{"compound": "NaInCl4", "space_group": "P2/c", "system": "temperature: 300, carriers: electrons, doping: 19", "method": "r2SCAN meta-GGA", "n-type power factor anisotropy at 300 K (AMSET, best-axis peak over worst-axis value at the same doping)": 1.5, "ZT at optimal n-type doping (T = 300 K, assumed κL)": 0.07, "conduction-band deformation potential [eV]": 2.5, "electronic relative permittivity εel provided to AMSET": 3.0}